Simulation summary

formula & symmetry & system & functional & result \\
\hline
Ce2N2Cl5 & Cmmm & at 1 GPa & r2SCAN & unit-cell parameter a 8.402 Å; lattice constant b 13.78 Å; lattice constant c 4.038 Å; ρ$_{calc}$ 3.449 g cm⁻³; ⟨d$_{NN}$⟩ 2.445 Å; distance from cerium to the closest atom in its first coordination shell 2.019 Å \\
In$_7$GaTe$_3$Se$_5$ & P3m1, no. 156 & (0001) plane strained biaxially by +1.5% & rev-vdW-DF2 & cell volume per atom 32.3 A^3/atom \\